DFT (r2SCAN) predicts that the (110) surface of tetragonal MoOF4 [P4/n, no. 85] has a surface energy of 0.04 J/m². r2SCAN+U gives orthorhombic FeGa2P3O12 [Cmcm, no. 63] a net moment of 0.00 μB per atom. r2SCAN+rVV10 gives hexagonal La2Ba3Ge2Se4 [P6_3/mmc, no. 194] an energy of formation of -1.91 eV per atom. DFT (r2SCAN) gives orthorhombic TaSi2 [Fddd, no. 70] a theoretical band gap of 0.00 eV. When TaSi2 (P6222) is measured, the band gap is 0 eV (a metal, no gap). strained cells' levels (r2SCAN, without spin-orbit coupling) gives orthorhombic In3TlS3 [Pnnm, no. 58] (temperature: 300, bands: hse06, carriers: electrons, doping: 19) an electrons' deformation potential of 2.2 eV. DFT (r2SCAN) predicts that cubic HfCoTe [F-43m, no. 216] has an energy of formation of -0.30 eV per atom. r2SCAN+rVV10 predicts that Cu2BeSnTe4 [I-4] has a net moment of 0.00 μB per atom. r2SCAN+rVV10 predicts that monoclinic NF3·HF [Cm, no. 8] has a bulk modulus of 9 GPa. DFT (r2SCAN) gives hexagonal Hg4AuSr [P-6, no. 174] a volume of 25.4 Å³ per atom. DFT (r2SCAN) predicts that ScZr2N3 [P-3m1] has a density of 6.30 g/cm³, an energy above competing phases of 22 meV/atom, a cohesive energy of 6.99 eV/atom and a states at Fermi level of 0.25 per eV per atom. r2SCAN+U predicts that orthorhombic MnPbGeO5 [Pbam, no. 55] has a density of 7.28 g/cm³ and an energy above competing phases of 74 meV/atom. r2SCANh predicts that tetragonal Sn5TlIr4TiSc4Li5 [I-4, no. 82] has an electronic permittivity of 17.77, a lowest optical vibration at Γ of 78 cm⁻¹ and a highest vibration at Γ, with the longitudinal shift of 413 cm⁻¹. DFT (r2SCAN) gives monoclinic SnGaLaSrO6 [Pc, no. 7] an energy of formation of -2.70 eV per atom. r2SCAN+rVV10 gives triclinic Th6Rb12P2Se17 [P1, no. 1] a bulk modulus of 31 GPa. a learned potential, Reuss's bound at 300 K, on a structure that the potential relaxed and DFT didn't predicts that tetragonal W3Zr3Y2N12 [I4_1/acd, no. 142] has a Reuss bulk modulus at 300 K by a learned potential of 184.8 GPa. DFT (r2SCAN) predicts that BaGeSi [Pmn21] has an electronic permittivity by r2SCAN of 10.90. hybrid DFT (HSE06) gives tetragonal InZn2NaTe4 [I-42m, no. 121] a volume of 33.2 Å³ per atom. DFT (r2SCAN) predicts that orthorhombic Ac3GeSe2 [Immm, no. 71] has a phonon-limited resistivity at 300 K along the best direction in r2SCAN of 26.18 μΩ cm. DFT (PBEsol) gives rhombohedral InO [R-3m, no. 166] a net moment of 0.00 μB per atom. r2SCAN+U gives monoclinic W2V2BiTbO12 [P2_1, no. 4] a bulk modulus of 146 GPa. DFT (r2SCAN) gives pyrochlore Y2Ge2O7 [Fd-3m] (temperature: 300) a lattice thermal conductivity along c at 300 K by the Boltzmann equation in r2SCAN of 7.67 W/(m K). r2SCAN+rVV10 predicts that WO2 [R3m] has an energy of formation of -2.09 eV per atom. In the lab, WO2 (P21/c) shows a formation enthalpy of -562.8 kJ/mol. DFT (r2SCAN) predicts that Cu12OTe8 [F-43m] has an energy of formation of 0.01 eV per atom. DFT (r2SCAN) predicts that monoclinic Ga4ZnHg3Cs4Te12 [C2/c, no. 15] has a volume of 38.3 Å³ per atom. hybrid DFT (HSE06) predicts that orthorhombic ordered Mg0.5Cd0.5Sb2 [F222, no. 22] has a theoretical least direct gap of 1.31 eV. hybrid DFT (HSE06) gives Ca2TiGeO6 [R3] a theoretical band gap of 5.04 eV. DFT (r2SCAN) predicts that the (100) surface of cubic SnPtS [P2_13, no. 198] has a surface energy of 0.93 J/m². DFT (PBEsol) gives rhombohedral IrRh2 [R-3m, no. 166] a theoretical band gap of 0.00 eV. r2SCAN+U predicts that orthorhombic NiKO2 [Pbca, no. 61] has a density of 3.63 g/cm³. hybrid DFT (HSE06) gives orthorhombic Pt7I8Br6 [Pnnm, no. 58] a theoretical band gap of 2.16 eV. DFT (r2SCAN) gives tetragonal Zn6Ge5SiAs12 [I-4, no. 82] a net moment of 0.00 μB per atom. r2SCAN+rVV10 gives ZnGeSe3 [C222] a density of 5.11 g/cm³, an energy above competing phases of 20 meV/atom and a cohesive energy of 3.26 eV/atom.